DFT results

a-In₂O₃, In atom (bonded to 6 O; 3.53 Å from the defect) at an O vacancy (charge +2; the missing O was bonded to 3 In; nearest metals In at 2.2 Å, In at 2.4 Å, In at 2.6 Å, In at 3.0 Å and In at 3.4 Å) / DFT (r2SCAN) (remark: not checked against measurements; a learned potential made the glass; without the cell's charged background, about 0.2 eV higher per unit of positive charge; with the core hole its sign may differ) / initial-state contribution to the In 1s binding energy shift from the average over In atoms in the defect-free film -0.36 eV / initial-state In 1s core-level binding energy shift relative to the same atom in the defect-free structure 0.00 eV
amorphous In-Zn-O with In:Zn = 2:1, In atom (bonded to 6 O; to 5 O without the defect; 2.76 Å from the defect) at interstitial H (charge -1; as a hydroxyl; nearest metals In at 2.6 Å, In at 2.8 Å, In at 2.8 Å, In at 2.8 Å and In at 3.2 Å) / DFT (r2SCAN) (remark: not checked against measurements; a learned potential made the glass; it may ionize in a larger cell; metals trap two of the electrons, and in HSE06 such forms are almost never as stable as charge +1; includes a lasting rearrangement of the glass; without the cell's charged background, about 0.2 eV higher per unit of positive charge; with the core hole its sign may differ) / initial-state contribution to the In 1s binding energy shift from the average over In atoms in the defect-free film -0.07 eV / initial-state In 1s core-level binding energy shift relative to the same atom in the defect-free structure -0.10 eV
amorphous In-Zn-O with In:Zn = 5:1, In atom (bonded to 6 O; 3.89 Å from the defect) at an O vacancy holding one H (charge -1; as H on metal; the missing O was bonded to 3 In; nearest metals In at 1.7 Å, In at 1.9 Å, In at 2.3 Å, Zn at 3.0 Å and In at 3.8 Å) / DFT (r2SCAN) (remark: not checked against measurements; a learned potential made the glass; it may ionize in a larger cell; metals trap two of the electrons, and in HSE06 such forms are almost never as stable as charge +1; without the cell's charged background, about 0.2 eV higher per unit of positive charge; with the core hole its sign may differ) / initial-state contribution to the In 1s binding energy shift from the average over In atoms in the defect-free film -0.18 eV / initial-state In 1s core-level binding energy shift relative to the same atom in the defect-free structure -0.07 eV
amorphous In-Ga-O with In:Ga = 1:1, In atom (bonded to 6 O; 3.70 Å from the defect) at an O vacancy with one H 2.6 Å away (charge -1; as H on metal; the missing O was bonded to 2 In and 1 Ga; the metals nearest to the vacant site are Ga at 1.6 Å, In at 1.9 Å, In at 2.0 Å, Ga at 3.6 Å and In at 3.7 Å) / DFT (r2SCAN) (remark: not checked against measurements; a learned potential made the glass; metals trap two of the electrons, and in HSE06 such forms are almost never as stable as charge +1; without the cell's charged background, about 0.2 eV higher per unit of positive charge; with the core hole its sign may differ) / initial-state contribution to the In 1s binding energy shift from the average over In atoms in the defect-free film -0.21 eV / initial-state In 1s core-level binding energy shift relative to the same atom in the defect-free structure -0.12 eV
amorphous 1:2:1 indium-gallium-zinc oxide, In atom (bonded to 6 O; 3.96 Å from the defect) at interstitial H (charge -1; as H on metal; nearest metals Ga at 1.6 Å, Ga at 1.8 Å, Ga at 2.8 Å, In at 3.0 Å and Ga at 3.2 Å) / DFT (r2SCAN) (remark: not checked against measurements; a learned potential made the glass; usually not the lowest form at this charge; without the cell's charged background, about 0.2 eV higher per unit of positive charge; with the core hole its sign may differ) / initial-state contribution to the In 1s binding energy shift from the average over In atoms in the defect-free film 0.19 eV / initial-state In 1s core-level binding energy shift relative to the same atom in the defect-free structure -0.16 eV
amorphous 3:2:1 indium-gallium-zinc oxide, In atom (bonded to 5 O; to 6 O without the defect; 3.84 Å from the defect) at interstitial H (charge -1; as a hydroxyl; nearest metals In at 2.6 Å, Ga at 2.6 Å, In at 2.6 Å, In at 2.6 Å and Ga at 2.9 Å) / DFT (r2SCAN) (remark: not checked against measurements; a learned potential made the glass; it may ionize in a larger cell; metals trap two of the electrons, and in HSE06 such forms are almost never as stable as charge +1; without the cell's charged background, about 0.2 eV higher per unit of positive charge; with the core hole its sign may differ) / initial-state contribution to the In 1s binding energy shift from the average over In atoms in the defect-free film -0.19 eV / initial-state In 1s core-level binding energy shift relative to the same atom in the defect-free structure -0.27 eV
amorphous In-Ga-Zn oxide (In:Ga:Zn = 10:1:1), In atom (bonded to 5 O; 3.48 Å from the defect) at an O vacancy holding one H (charge -1; as H on metal; the missing O was bonded to 4 In; nearest metals In at 1.7 Å, In at 1.9 Å, In at 2.6 Å, In at 2.6 Å and In at 4.0 Å) / DFT (r2SCAN) (remark: not checked against measurements; a learned potential made the glass; it may ionize in a larger cell; metals trap two of the electrons, and in HSE06 such forms are almost never as stable as charge +1; without the cell's charged background, about 0.2 eV higher per unit of positive charge; with the core hole its sign may differ) / initial-state contribution to the In 1s binding energy shift from the average over In atoms in the defect-free film 0.23 eV / initial-state In 1s core-level binding energy shift relative to the same atom in the defect-free structure 0.02 eV
a-InGaZnO₄, In atom (with a share of the trapped electrons; neighbours O at 2.14, 2.18 and 2.33 Å; nearest metal Zn at 2.70 Å; 1.86 Å from the defect) at an O vacancy holding one H (charge -1; as H on metal; the missing O was bonded to 1 In, 1 Ga and 1 Zn; nearest metals Zn at 1.7 Å, In at 1.9 Å, Ga at 2.3 Å, Ga at 2.6 Å and Ga at 3.1 Å) / DFT (r2SCAN) (remark: not checked against measurements; a learned potential made the glass; it may ionize in a larger cell; metals trap two of the electrons, and in HSE06 such forms are almost never as stable as charge +1; without the cell's charged background, about 0.2 eV higher per unit of positive charge; with the core hole its sign may differ) / initial-state contribution to the In 1s binding energy shift from the average over In atoms in the defect-free film -0.23 eV / initial-state In 1s core-level binding energy shift relative to the same atom in the defect-free structure 0.03 eV
amorphous 5:1:6 indium-gallium-zinc oxide, In atom (bonded to 5 O; 3.42 Å from the defect) at an O vacancy with one H 2.7 Å away (charge -1; as H on metal; the missing O was bonded to 2 In and 2 Zn; the metals nearest to the vacant site are In at 1.7 Å, Zn at 1.9 Å, In at 2.0 Å, Zn at 2.7 Å and Ga at 3.6 Å) / DFT (r2SCAN) (remark: not checked against measurements; a learned potential made the glass; it may ionize in a larger cell; metals trap two of the electrons, and in HSE06 such forms are almost never as stable as charge +1; without the cell's charged background, about 0.2 eV higher per unit of positive charge; with the core hole its sign may differ) / initial-state contribution to the In 1s binding energy shift from the average over In atoms in the defect-free film 0.33 eV / initial-state In 1s core-level binding energy shift relative to the same atom in the defect-free structure 0.02 eV
amorphous In-Ga oxide (In:Ga = 2:1), In atom (bonded to 7 O; to 6 O without the defect; 2.78 Å from the defect) at interstitial H (charge -1; as a hydroxyl; nearest metals In at 2.6 Å, In at 2.8 Å, In at 2.8 Å, In at 2.8 Å and Ga at 2.8 Å) / DFT (r2SCAN) (remark: not checked against measurements; a learned potential made the glass; metals trap two of the electrons, and in HSE06 such forms are almost never as stable as charge +1; includes a lasting rearrangement of the glass; without the cell's charged background, about 0.2 eV higher per unit of positive charge; with the core hole its sign may differ) / initial-state contribution to the In 1s binding energy shift from the average over In atoms in the defect-free film -0.11 eV / initial-state In 1s core-level binding energy shift relative to the same atom in the defect-free structure 0.15 eV
amorphous 3:1:1 indium-gallium-zinc oxide, In atom (bonded to 5 O; 3.99 Å from the defect) at an O vacancy holding one H (charge -1; as H on metal; the missing O was bonded to 4 In; nearest metals In at 2.2 Å, In at 2.3 Å, In at 2.5 Å, In at 2.6 Å and Ga at 3.5 Å) / DFT (r2SCAN) (remark: not checked against measurements; a learned potential made the glass; it may ionize in a larger cell; metals trap two of the electrons, and in HSE06 such forms are almost never as stable as charge +1; without the cell's charged background, about 0.2 eV higher per unit of positive charge; with the core hole its sign may differ) / initial-state contribution to the In 1s binding energy shift from the average over In atoms in the defect-free film 0.08 eV / initial-state In 1s core-level binding energy shift relative to the same atom in the defect-free structure 0.04 eV
amorphous In-Ga-Zn oxide (In:Ga:Zn = 1:1:2), In atom (bonded to 4 O; 3.88 Å from the defect) at interstitial H (charge +1; as a hydroxyl; nearest metals Zn at 2.3 Å, Zn at 2.4 Å, Ga at 2.8 Å, Zn at 3.1 Å and Ga at 3.2 Å) / DFT (r2SCAN) (remark: not checked against measurements; a learned potential made the glass; without the cell's charged background, about 0.2 eV higher per unit of positive charge; with the core hole its sign may differ) / initial-state contribution to the In 1s binding energy shift from the average over In atoms in the defect-free film 0.27 eV / initial-state In 1s core-level binding energy shift relative to the same atom in the defect-free structure -0.07 eV